* BaCaMg4Au6 (space group I4/mmm): DFT-PBEsol electronic density of states near the Fermi level (within about 0.4 eV) 0.404 states/eV per atom, largest normal-mode wavenumber at the simulation cell's Brillouin-zone center 247.9 cm^-1, excess enthalpy over a mechanical mixture of P4/mmm CaMg2Au3 and P4/mmm BaMg2Au3 26.63 meV/atom
* ordered In0.4Ga0.6As0.2Sb0.8 (space group No. 44): DFT-r2SCAN formation enthalpy -0.24 eV per atom